Simulation summary

a 3-atom Nb cluster on monolayer h-BN, lowest flat-lying form / r2SCAN+rVV10 / shortest Nb-Nb distance within the cluster: 2.38 Å / shortest distance to a surface N atom: 2.27 Å / net Bader charge on the cluster: 1.00 e / net Hirshfeld spin moment on the cluster: 0.9 μB / adhesion energy against the free cluster frozen in this shape (positive if bound): 3.24 eV
niobium cluster containing 4 atoms, supported on tungsten(110), lowest flat-lying form / r2SCAN+rVV10 / shortest Nb-Nb distance within the cluster: 2.73 Å / shortest distance to a surface W atom: 2.59 Å / net Bader charge on the cluster: 1.03 e / net Hirshfeld spin moment on the cluster: 0.4 μB / adhesion energy against the free cluster frozen in this shape (positive if bound): 18.30 eV